At the r2SCAN on HSE06 geometries level, the Ti(Al)-S(N) associate in w-aluminum nitride (charge +1, spin 1/2, about Cs symmetry, nucleus: N with 3 Al at 1.86 to 1.88 Å and 1 Ti at 1.99 Å, 1.99 Å from the atom with the most spin, mean of 2 alike) shows a quadrupole coupling eQVzz/h of ¹⁴N of -0.65 MHz and a net spin on the atom (in its Voronoi cell) of 0.029 electrons.

At the r2SCAN on HSE06 geometries level, the V(N)-Si(B) associate in c-boron nitride (charge +1, spin 1/2, about Cs symmetry, nucleus: N with 3 B at 1.55 to 1.58 Å and 1 Si at 1.81 Å, 2.97 Å from the atom with the most spin, mean of 2 alike) shows a quadrupole coupling eQVzz/h of ¹⁴N of -0.84 MHz and a net spin on the atom (in its Voronoi cell) of 0.023 electrons.

According to r2SCAN on HSE06 geometries, the F(N)-Cd(Ga) associate in wurtzite gallium nitride (charge 0, spin 1/2, about C1 symmetry, nucleus: N with 4 Ga at 1.93 to 1.95 Å, 1.94 Å from the atom with the most spin, the lower in isotropic coupling's size of 2 such) (remark: this charge is never the stable one) has a quadrupole coupling eQVzz/h of ¹⁴N of -0.22 MHz and a net spin on the atom (in its Voronoi cell) of 0.070 electrons.

At the PBEsol on HSE06 geometries level, Ta on Hf's site next to interstitial N in monoclinic HfO2 in P21/c (charge -3, spin 1/2, about C1 symmetry, nucleus: N with 1 Ta at 2.10 Å, 3 Hf at 2.12 to 2.23 Å and 1 O at 2.38 Å, part of the defect, 2.1 Å from the atom with the most spin) (remark: the sign means little, as η is near 1) shows a quadrupole coupling eQVzz/h of ¹⁴N of -0.57 MHz.